First-principles data

Within r2SCAN+rVV10, Zr(NMe2)4 adsorbed on α-cristobalite SiO2(101) with 4.9 F per nm² (non-dissociative adsorption, θ = 0.61 nm⁻²) (remark: at best metastable, as a reacted form is lower in r2SCAN+rVV10) is found to have a net Bader charge of the adsorbate of 0.11 e and a ΔE_vac on adsorption of -0.94 eV.
An O atom (bonded to 1 Ga and 3 Zn; 2.69 Å from the defect) at interstitial H (charge +1; as a hydroxyl; nearest metals Ga at 2.4 Å, Ga at 2.4 Å, Zn at 2.5 Å, Zn at 2.6 Å and Zn at 2.9 Å) in a-GaZnO (Ga:Zn = 1:1) was studied in LAK on r2SCAN geometries (remark: such values missed their lab check; a learned potential made the glass), where its nuclear quadrupole coupling constant C_Q of ¹⁷O equals 3.28 MHz.
An O atom (bonded to 3 Ga; 2.23 Å from the defect) at interstitial H (charge +1; as a hydroxyl; nearest metals Ga at 2.4 Å, Ga at 2.4 Å, Zn at 2.4 Å, Ga at 2.8 Å and Zn at 3.1 Å) in amorphous In-Ga-Zn-O (In:Ga:Zn = 1:4:1) was studied in LAK on r2SCAN geometries (remark: such values missed their lab check; a learned potential made the glass; the sign means little, as η is near 1), where its nuclear quadrupole coupling constant C_Q of ¹⁷O equals -3.65 MHz.
An O atom (bonded to 1 In, 1 Ga and 2 Zn at 1.85 to 2.23 Å) in amorphous In-Ga-Zn oxide (In:Ga:Zn = 1:1:2) (defect-free, quenched sample 7) was studied in r2SCAN meta-GGA (remark: such values missed their lab check; a learned potential made the glass), where its nuclear quadrupole coupling constant C_Q of ¹⁷O equals -3.14 MHz and its ηQ equals 0.66.
Within LAK on r2SCAN geometries, an In atom (neighbours O at 2.03, 2.03, 2.13, 2.14 and 2.63 Å; nearest metal In at 3.36 Å; 5.6 Å from the defect) at an O vacancy holding one H (charge 0; as H on metal; the missing O was bonded to 2 Ga and 1 Zn; nearest metals Ga at 1.8 Å, Ga at 1.8 Å, In at 3.0 Å, Zn at 3.1 Å and Zn at 4.0 Å) in amorphous InGaZnO4 of low density (5.24 g/cm³) (remark: not checked against measurements; a learned potential made the glass; the isotropic part lacks core polarization; this form is never the stable one in HSE06) is found to have a ¹¹⁵In Fermi contact hyperfine coupling of 21.6 MHz, a smallest-magnitude principal value of the ¹¹⁵In hyperfine tensor of 20.2 MHz, a principal hyperfine parameter Aii of ¹¹⁵In (second largest in magnitude) of 21.2 MHz and a principal value of A(¹¹⁵In) with the largest magnitude of 23.4 MHz.
Within optB88-vdW//rev-vdW-DF2, AlH(CH3)F/RuAl(110) with mixed Al/Ru termination (remark: the same calculation in rev-vdW-DF2 missed its lab check; some starts fell apart, so it may be short-lived) is found to have an energy of adsorption (negative = exothermic) of -2.72 eV and an E_form using solid Al and CH4, HF and H2 gases as references of -3.23 eV.
A Ga atom (bonded to 4 O; to 5 O without the defect; 2.86 Å from the defect) at an O vacancy with one H 3.9 Å away (charge -1; as H on metal; the missing O was bonded to 2 Ga and 2 Zn; the metals nearest to the vacant site are Ga at 1.4 Å, Ga at 1.7 Å, Ga at 2.1 Å, Ga at 3.0 Å and Ga at 3.6 Å) in amorphous Ga-Zn oxide (Ga:Zn = 5:1) was studied in HSE06 on r2SCAN geometries (remark: such values missed their lab check; a learned potential made the glass; metals trap two of the electrons), where its ⁷¹Ga NMR quadrupolar coupling parameter C_Q equals 21.5 MHz.
Within HSE06 on r2SCAN+rVV10 geometries, rock salt AlN with Si on 4.17% of the cation sites and C on 4.17% of the anion sites (stress-free, one quasi-random Al46Si2C2N46 cell) (remark: the same calculation in r2SCAN+rVV10 missed its lab check) is found to have a total energy relative to the wurtzite structure of 342.8 meV per formula unit.
Within harmonic transition-state theory on RPBE//rev-vdW-DF2, N2O* → N2* + O* on Rh(111) with 1.3 hfac ligands per nm² preadsorbed (1.57 nm² cell, hfac: hexafluoroacetylacetonate) is found to have a log₁₀(k_−1/s⁻¹), reverse step, per site with θ = 1 for each reacting adsorbate, T = 300 °C of -11.2 and a log10 of the reactive sticking coefficient at 300 °C, neglecting site blocking by the layer of -8.0.
a Si vacancy near the interface of SiO2 on Si(111) (1.9 Å into the Si from interface 1, at a site bonded to 4 Si) was studied in HSE06 hybrid DFT (remark: one site in one model; a metastable level; a nearby site is lower; a lower state of another sort isn't counted; this method missed its lab check), where its E(0/-1) − EV, with EV of Si equals 1.06 eV, its trap depth below the Si conduction band, 0/-1 transition equals 0.06 eV, its (0/-1) charge transition level above the a-SiO2 VBM equals 4.56 eV and its trap depth below the conduction band of amorphous SiO2, 0/-1 transition equals 2.91 eV.
polar Pca2₁ ZrO2 containing Er on 6.25% of cation sites together with compensating O-site vacancies on 1.56% of O sites (Zr30Er2O63 SQS (one configuration), (111) film strained biaxially by +2%, collective polarization reversal with role reversal of polar and spacer layers) was studied in DFT (PBEsol) (remark: not checked against measurements), where its polarization switching barrier equals 15.6 meV per formula unit, its total energy change on polarization reversal with the dopant configuration frozen equals 8.9 meV per formula unit and its half of the polarisation reversal 2P_s along the c-axis equals 41.5 μC/cm2.
Within r2SCAN meta-GGA, a self-supporting film (orientation (111), thickness 3.04 nm) of ZrN in Fm-3m, #225 (23 atomic layers thick, Zr-terminated top and bottom, current in the [10-1] direction at 300 K) (remark: not checked against measurements; magnetic here, unlike the bulk, perhaps spuriously; functionals differ widely on its moments) is found to have a conductance per unit width in the ballistic limit of 24.3 G₀/nm, a ballistic conductance normalised to cross-sectional area of 0.619 ×10¹⁵ S/m², a ballistic conductance per area normalized to the bulk value of 0.549, an electrical conductivity normalized to the bulk value for the same constant relaxation time of 0.324 and a ballistic conductance fraction max(G↑, G↓)/(G↑ + G↓) of 50 %.
Within HSE06 on r2SCAN geometries, the O atom (of those within 4 Å) whose 1s level changes most at an O vacancy holding two H (charge 0) in a-InZnO (In:Zn = 1:5) (remark: such values missed their lab check; a learned potential made the glass) is found to have a mean magnitude of the ¹⁷O quadrupolar coupling constant C_Q over 6 sites of 3.89 MHz, a ¹⁷O NMR quadrupolar coupling magnitude abs(C_Q), lowest of 6 sites of 2.41 MHz, a ¹⁷O C_Q magnitude (max of 6 sites) of 5.01 MHz and a variability (1 SD) in the magnitude of the ¹⁷O QCC (C_Q) across 6 sites of 1.14 MHz.
Within r2SCAN meta-GGA, a defect pair of a vacancy on the O sublattice and substitutional F on the O site in hexagonal La2O3 (charge-state-specific ground-state geometry) (remark: the supercell may bias an open shell's anisotropy; not checked against measurements) is found to have an algebraically smallest eigenvalue of Pij, the elastic dipole tensor, in the -1 charge state with EF at the valence-band edge (positive if the crystal expands) of 1.4 eV, an intermediate principal value of the elastic dipole tensor (positive = expansive) for charge state -1, Fermi level at the VBM of 6.0 eV and an elastic dipole tensor, max. principal value (q = -1, EF at VBM, > 0 for expansion) of 8.4 eV.
Within PBEsol on HSE06 geometries, a defect pair of substitutional Mg on the Ga site and substitutional Mg on the Ga site in β-Ga2O3 in C2/m, #12 (charge 0, spin 1, on the Ga site with 4 O at a mean 1.84 Å and the Ga site with 6 O at a mean 2.00 Å, about C1 symmetry, nucleus: O with 3 Ga at 1.86 to 2.00 Å, 2.48 Å from the atom with the most spin) is found to have an isotropic hyperfine interaction with the oxygen-17 nucleus of -12.8 MHz, an axial component of the ¹⁷O hyperfine tensor, (A∥ − A_iso)/2 of -16.0 MHz, a CQ(¹⁷O) of 2.19 MHz and an atomic spin population (Voronoi partitioning) of 0.200 electrons.
the breaking of the Nb-O bond in a cluster model of Nb2O5, NbO(OH)2-ONbO(OH)2, by aqueous H2O2 along a pathway that preserves the latter's O-O bond (3 addl. explicit H2O, 1 M etchant, alt. path (not lowest found), ligand association at the metal first) was studied in r2SCAN-D4/SMD//B3LYP-D4 (remark: this method missed its lab check; the metal has fewer neighbors than in many solids, so may react far more easily than its film; the metal may hold too few waters; ωB97M-V's barriers on metals are below measured ones; forms with a further bridge, which can be much lower, were left out), where its Gibbs free energy barrier at 25 °C (largest rise from the reactants or any preceding minimum) equals 51.2 kJ/mol.
the step HCHO* → CH2* + O* on p-cymene-precovered Ru(0001) (0.6 p-cymene/nm²) (1.59 nm² cell, cymene: p-cymene) was studied in r2SCAN+rVV10//rev-vdW-DF2 (remark: the same calculation in rev-vdW-DF2 missed its lab check on clean surfaces' barriers), where its ETS − EIS, with the adsorbed reactant as initial state equals 1.01 eV and its Ea,rev (from separately adsorbed products) equals 2.29 eV.
Within transition-state theory with Eckart tunneling on ωB97M-V//ωB97X-D3(BJ), the gas-phase transfer of the allyl ligand from CpMo(CO)2(allyl) to AlH(CH3)2, yielding CpMo(CO)2H and Al(CH2CHCH2)(CH3)2 (remark: not checked against measurements) is found to have a log10 of the high-pressure-limit rate constant (cm³ molecule⁻¹ s⁻¹) at 100 °C of -26.2, a log10 of the high-pressure-limit rate constant (cm³ molecule⁻¹ s⁻¹) at 200 °C of -23.7, a log10 of the high-pressure-limit rate constant (cm³ molecule⁻¹ s⁻¹) at 300 °C of -22.1 and a log10 of the high-pressure-limit rate constant (cm³ molecule⁻¹ s⁻¹) at 400 °C of -21.1.
A Zn atom (bonded to 4 O; 2.81 Å from the defect) at an O vacancy (charge +2; the missing O was bonded to 1 In and 3 Zn; nearest metals Zn at 2.1 Å, Zn at 2.1 Å, In at 2.5 Å, Zn at 2.8 Å and In at 3.3 Å) in a-InZnO (In:Zn = 1:3) was studied in HSE06 on r2SCAN geometries (remark: such values missed their lab check; a learned potential made the glass), where its ⁶⁷Zn quadrupolar coupling constant C_Q equals 33.5 MHz.
A surface Ge atom (bonded to 3 Ge, and to Si of the adsorbate; level with the adsorbate-free surface's top heavy atom) beside the adsorbed product of the step Ge-H* + SiH3(NiPr2) → Ge-SiH3* + HNiPr2 on Ge(100)-(2×1) with the dangling bond of every dimer atom saturated by one H (surface coverage 0.78 nm⁻²) was studied in HSE06 ΔSCF on r2SCAN+rVV10 geometries (remark: its lab check passed, but had no case like this; a 3p hole stands in for the 3d one; the product may have lower forms), where its Ge 3d5/2 BE (vs. E_vac of the adsorbate-free surface, one-point calibration to experiment) equals 33.71 eV and its Ge 3d5/2 binding energy shift relative to the substrate peak equals 0.00 eV.
Within rev-vdW-DF2//r2SCAN+rVV10, the ligand transfer F* + SiCl3(CH3) → Cl* + SiFCl2(CH3), which hands Cl to a top Ga atom (originally bonded to 5 F) on GaF3(01-12) slab at its fivefold-coordinated site (surface unit cell of 2.01 nm²) (remark: not checked against measurements) is found to have an energy of the lowest-energy bound state located relative to the separated reactants of -1.37 eV.
Within CCSD(T)//ωB97X-D3(BJ), the gas-phase dissociation Se(NH2)(OtBu) → Se(OtBu) + NH2 (remark: not checked against measurements) is found to have a bond cleavage energy at 0 K of 2.56 eV.
Si cluster model Si(SiH3)3-H undergoing Si-H oxidation by H2O2 in water (stepwise oxidation mechanism, +1 explicit H2O, 1 M etchant) was studied in r2SCAN-D4/SMD//B3LYP-D4 (remark: this method missed its lab check), where its Gibbs free energy barrier at 25 °C (largest rise from the reactants or any preceding minimum) equals 138.0 kJ/mol and its common logarithm of the transition-state theory (TST) rate per bond per second in 1 molar etchant at 25 °C equals -11.4.
Substitutional Os on the Ga site in GaP (charge 0, spin 1/2, about C3v symmetry, nucleus: P with 1 Os at 2.27 Å and 3 Ga at 2.37 to 2.40 Å, 2.27 Å from the atom with the most spin, mean of 3 alike) was studied in PBEsol on HSE06 geometries (remark: the isotropic part lacks core polarization; in a test radical the isotropic part was over 25% off the all-electron value), where its ³¹P Fermi contact hyperfine constant equals -6.89 MHz and its anisotropic part of the ³¹P hyperfine tensor, (A∥ − a_iso)/2 equals 6.32 MHz.